Computed values

| Crystal | System | Theory | Remark | Defect level (+1/0) measured from the valence band edge of monoclinic HfO2 [eV] |
|---|---|---|---|---|
| O vacancy in the near-interface region of crystalline monoclinic HfO2(001) on amorphous SiO2 | 0.2 Å from interface 1 in m-HfO2 | r²SCAN | one site in one model; a metastable level in HSE06; the same calculation in HSE06 missed its lab check | 1.97 |